Computed values

We ran transition-state theory on r2SCAN+rVV10 on the reaction N-AlMe(OiPr)* + H → N-Al(OiPr)(CH2)* + H2 (hydrogen abstraction by a radical; following N-H* + AlMe2(OiPr) → N-AlMe(OiPr)* + CH4; the grafted Al is bonded to one N and one NH2 of the surface) on AlN(10-10) with adsorbed NH2 (one per top Al) and H (one per top N) (0.93 nm² surface cell) (remark: not checked against measurements) and found that its base-10 logarithm of the rate constant (s⁻¹) at 300 °C, with the adsorbed state as the initial state is 11.4 and its base-10 logarithm of the rate constant (s⁻¹) at 400 °C, with the adsorbed state as the initial state is 11.7.
When the reaction BCl* → B* + Cl* (decomposition of an adsorbed fragment; the group's Cl moves to a surface Si atom that is two bonds from its site) bridging the two atoms of one dimer (Si and Si) on otherwise clean Si(001)-(2×1) surface (2.36 nm² surface cell) is calculated with transition-state theory on rev-vdW-DF2//r2SCAN+rVV10 (remark: r2SCAN+rVV10 missed its lab check on barriers), the decadic logarithm of the kinetic constant for passing over the barrier, k in s⁻¹, at 400 °C is 4.3, the decadic logarithm of the kinetic constant for passing over the barrier, k in s⁻¹, at 600 °C is 6.1, the decadic logarithm of the kinetic constant for passing over the barrier, k in s⁻¹, at 800 °C is 7.3 and the decadic logarithm of the kinetic constant for passing over the barrier, k in s⁻¹, at 1000 °C is 8.1.
When the reaction SiH2Cl* → SiH2* + Cl* (further dissociation; following SiH2Cl2 → SiH2Cl* + Cl*; the grafted Si is bonded to three Rh of the surface) on clean Rh(111) (0.99 nm² surface cell) is calculated with transition-state theory on rev-vdW-DF2//r2SCAN+rVV10 (remark: not checked against measurements; its electronic state is in doubt; r2SCAN+rVV10's magnetism here may be an artefact), the log10[k(100 °C)/s⁻¹], starting from the first state of the path is 11.9.
We ran transition-state theory on RPBE//r2SCAN+rVV10 on the reaction O-H* + O-TaCl4* → (O)2TaCl3* + HCl (later ligand exchange; following O-H* + TaCl5 → O-TaCl4* + HCl; the grafted Ta is bonded to one O and one OH of the surface) on a-SiO2 with 4.1 OH/nm² (1.45 nm² surface cell) (remark: r2SCAN+rVV10 missed its lab check on barriers; a higher saddle may lie on the way; one patch of a glass that a learned potential made; the products lie above the transition state; the saddle may be that of another motion) and found that its decadic logarithm of the kinetic constant for passing over the barrier, k in s⁻¹, at 100 °C is 9.3, its decadic logarithm of the kinetic constant for passing over the barrier, k in s⁻¹, at 200 °C is 10.0, its decadic logarithm of the kinetic constant for passing over the barrier, k in s⁻¹, at 300 °C is 10.5 and its decadic logarithm of the kinetic constant for passing over the barrier, k in s⁻¹, at 400 °C is 10.8.
We ran transition-state theory on r2SCAN+rVV10 on the reaction SiHCl3(g) → SiHCl2* + Cl* (dissociative adsorption; the two halves go to the two atoms of one dimer) at whichever two nearby dimer atoms give the lowest path (bare Ge and bare Ge) on clean Ge-terminated Si(001)-(2×1) (2.36 nm² surface cell) (remark: this method missed its lab check on barriers) and found that its base-10 logarithm of the rate constant (s⁻¹) at 800 °C, with the adsorbed state as the initial state is 10.0 and its base-10 logarithm of the rate constant (s⁻¹) at 1000 °C, with the adsorbed state as the initial state is 10.3.
When the reaction SiH2* → SiH* + H* (decomposition of an adsorbed fragment; the group's H moves to a surface Si atom that is two bonds from its site) bridging the two atoms of one dimer (Si and Si) on otherwise clean (2×1)-Si(001) with a lone P atom right below the active site (2.36 nm² surface cell) is calculated with transition-state theory on r2SCAN+rVV10 (remark: this method missed its lab check on barriers), the decadic logarithm of the kinetic constant for passing over the barrier, k in s⁻¹, at 400 °C is 8.1, the decadic logarithm of the kinetic constant for passing over the barrier, k in s⁻¹, at 600 °C is 9.2, the decadic logarithm of the kinetic constant for passing over the barrier, k in s⁻¹, at 800 °C is 9.9 and the decadic logarithm of the kinetic constant for passing over the barrier, k in s⁻¹, at 1000 °C is 10.4.
We ran transition-state theory on RPBE//r2SCAN+rVV10 on the reaction MoF6 → MoF5* + F* (dissociative adsorption) on unpassivated monoclinic HfO2(-111) surface (1.31 nm² surface cell) (remark: r2SCAN+rVV10 missed its lab check on barriers; a higher saddle may lie on the way; a lower path may exist; the saddle covers only a later part of the step) and found that its log10[k(100 °C)/s⁻¹], starting from the first state of the path is -4.4, its log10[k(200 °C)/s⁻¹], starting from the first state of the path is -1.0, its log10[k(300 °C)/s⁻¹], starting from the first state of the path is 1.2 and its log10[k(400 °C)/s⁻¹], starting from the first state of the path is 2.8.
When the reaction O-H* + (O)2AlEt* → (O)3Al* + C2H6 (later ligand exchange; following O-H* + AlEt3 → O-AlEt2* + C2H6 and then O-H* + O-AlEt2* → (O)2AlEt* + C2H6; the grafted Al is bonded to one Al, two O and one OH of the surface) on hydroxylated (0001) surface of α-Al2O3 with a bridging OH density of 15.3 nm⁻² (1.37 nm² surface cell) is calculated with transition-state theory on RPBE//r2SCAN+rVV10 (remark: r2SCAN+rVV10 missed its lab check on barriers), the decadic logarithm of the kinetic constant for passing over the barrier, k in s⁻¹, at 100 °C is -15.7, the decadic logarithm of the kinetic constant for passing over the barrier, k in s⁻¹, at 200 °C is -9.8, the decadic logarithm of the kinetic constant for passing over the barrier, k in s⁻¹, at 300 °C is -6.0 and the decadic logarithm of the kinetic constant for passing over the barrier, k in s⁻¹, at 400 °C is -3.3.
When the etch step (*Ge)GeCl3 + Cl(g) → *Ge• + GeCl4(g) (Cl• breaking the last Ge-Ge back bond; once the site has reacted with 2 Cl2) on Cl-terminated Ge(100)-(2×1), one Cl per dimer atom (1.28 nm² surface cell) is calculated with transition-state theory on RPBE//r2SCAN+rVV10 (remark: r2SCAN+rVV10 missed its lab check on barriers; includes the strain of a crowded layer; semilocal DFT tends to lower or remove radicals' barriers), the base-10 logarithm of the forward rate constant in s⁻¹ at 25 °C, with the adsorbed state as the initial state is 5.6.
We ran transition-state theory on HSE06-D3(BJ)//r2SCAN+rVV10 on the reaction N-AlMe(OiPr)* + NH3 → N-Al(NH2)(OiPr)* + CH4 (co-reactant's ligand exchange; following N-H* + AlMe2(OiPr) → N-AlMe(OiPr)* + CH4; the grafted Al is bonded to one N and two NH2 of the surface) on β-Si3N4(0001) with 6.0 NH2 and 6.0 NH per nm² (1.50 nm² cell) (remark: r2SCAN+rVV10 missed its lab check on barriers; a lower path may exist) and found that its base-10 logarithm of the rate constant (s⁻¹) at 300 °C, with the adsorbed state as the initial state is 3.5 and its base-10 logarithm of the rate constant (s⁻¹) at 400 °C, with the adsorbed state as the initial state is 4.9.
When the reaction O-H* + O-Ti(OiPr)3* → (O)2Ti(OiPr)2* + iPrOH (later ligand exchange; following O-H* + Ti(OiPr)4 → O-Ti(OiPr)3* + iPrOH; the grafted Ti is bonded to one O and one OH of the surface) on hydroxylated anatase TiO2(001) (4.7 terminal OH nm⁻²) (1.28 nm² surface cell) is calculated with transition-state theory on HSE06-D3(BJ)//r2SCAN+rVV10 (remark: r2SCAN+rVV10 missed its lab check on barriers; the products lie above the transition state), the decadic logarithm of the kinetic constant for passing over the barrier, k in s⁻¹, at 100 °C is 11.7, the decadic logarithm of the kinetic constant for passing over the barrier, k in s⁻¹, at 200 °C is 12.0 and the decadic logarithm of the kinetic constant for passing over the barrier, k in s⁻¹, at 300 °C is 12.1.
When the ligand transfer F* + Si(CH3)4 → CH3* + SiF(CH3)3, which hands CH3 to a top Al atom (originally bonded to 5 F) on AlF3 (amorphous) (1.39 nm² surface cell) is calculated with transition-state theory on r2SCAN+rVV10 (remark: this method missed its lab check on barriers; a lower path may exist; one site of one small amorphous model), the base-10 logarithm of the forward rate constant in s⁻¹ at 150 °C, with the adsorbed state as the initial state is -11.0, the base-10 logarithm of the forward rate constant in s⁻¹ at 250 °C, with the adsorbed state as the initial state is -6.6 and the base-10 logarithm of the forward rate constant in s⁻¹ at 350 °C, with the adsorbed state as the initial state is -3.7.